{"compound": "a single Mo adatom at a close-packed step, with Ge in every second site of its edge, of Mo(110)", "method": "r²SCAN+rVV10", "remark": "the adatom is metastable, as it's lower once it enters or rearranges the surface; the slab's magnetism may be an artefact; the added element's arrangement is assumed", "distance to the nearest Mo atom (at the step's foot) [Å]": 2.34, "Bader charge (at the step's foot) [e]": -0.04, "magnitude of its Hirshfeld spin moment (at the step's foot) [μB]": 0.01}